{"compound": "V3S4", "space_group": "P63/m", "system": "Ti substituting for V, 1 in 12", "method": "DFT-HSE06", "substitutional energy [eV]": -0.8}
{"compound": "W2Si", "space_group": "Fddd", "system": "Ga on the Si site (Ga_Si), on 1 of 12 sublattice sites", "method": "DFT-PBEsol", "substitutional energy [eV]": 1.3}
{"compound": "Nb3Mo3PtAl", "space_group": "R3", "system": "Pb substituting for Al, 1 in 4", "method": "DFT-HSE06", "substitutional energy [eV]": 1.8}
{"compound": "Rh6B2Sn3Bi2", "space_group": "P-62m", "system": "Ag on the Rh site (Ag_Rh), on 1 of 12 sublattice sites", "method": "DFT-r2SCAN", "substitutional energy [eV]": 1.8}
{"compound": "MgCd2HgTe4", "space_group": "Pm", "system": "S on the Te site (S_Te) (next to 1 Cd, 2 Hg and 1 Mg), on 1 of 16 sublattice sites", "method": "AM05", "remark": "doubtful: it includes the strain energy of another functional's geometry", "substitutional energy [eV]": -0.3}
{"compound": "SnSi3CGe3", "space_group": "Pmm2", "system": "B on the C site (B_C), on 1 of 4 sublattice sites", "method": "DFT (LDA)", "remark": "doubtful: it includes the strain energy of another functional's geometry", "substitutional energy [eV]": -1.1}
{"compound": "ScRh2NiB", "space_group": "P4/mmm", "system": "Co on the Rh site (Co_Rh), on 1 of 12 sublattice sites", "method": "PET-OMat-S (machine-learned potential)", "substitutional energy [eV]": 0.8}
{"compound": "SrCo2PAs", "space_group": "I4mm", "system": "Zn substituting for Co, 1 in 10", "method": "DFT-r2SCAN", "remark": "doubtful", "substitutional energy [eV]": 0.9}